First-principles data

| compound | method | work of separation [J/m²] | shortest interatomic distance across the interface [Å] | V_CPD [eV] |
|---|---|---|---|---|
| In(110)/LiPb(10-11) interface, lattice match 2 | r²SCAN+rVV10 | 0.917 | 3.07 | -0.0679 |
| P63/mmc Ti(10-10) on I-4 Ni3P(110) | r²SCAN+rVV10 | 4.22 | 2.37 | -0.921 |